Computed values

| formula | system | functional | remark | vacuum level at the polarization's positive face minus that at its negative face [eV] |
|---|---|---|---|---|
| a free-standing (001) film of 3 cation layers cut from polar orthorhombic (Pca21) HfO2 | polar axis c, with 2 H2O taken up on each face and 1 × (H⁺ taken off on the positive face and H⁺ added on the negative face) per 26 Å² cell | r2SCAN on r2SCAN+rVV10 geometries | not checked against measurements; sensitive to the arrangement of H | 0.48 |
| freestanding (001)-oriented ZrO<sub>2</sub> thin film 6 cation layers thick, cut from the ferroelectric orthorhombic Pca2_1 phase | polar axis c, with 2 HF taken up on each face per 27 Å² cell, faces named by its polarization as cut | LDA on r2SCAN+rVV10 geometries | not checked against measurements; the film left that phase as it relaxed, and what it became depends on the search; sensitive to the arrangement of H | -0.01 |